* Si(111), with one H on each top Si atom, then modified (added HCl: 2.6 per nm²), recoil ejection of H from the surface, kick along the outward normal to the H atom, which has 1 H-Si bond to the surface and lies 0.70 Å below the highest atom, 1.15 nm² cell at 0 K, one trajectory after a recoil of 3.776 eV: r²SCAN molecular dynamics potential energy change ΔV at 2.12 fs along the trajectory 1.16 eV, potential energy change ΔV at 4.94 fs along the trajectory 2.60 eV, potential energy change ΔV at 9.27 fs along the trajectory 3.23 eV, potential energy change ΔV at 15.63 fs along the trajectory 3.48 eV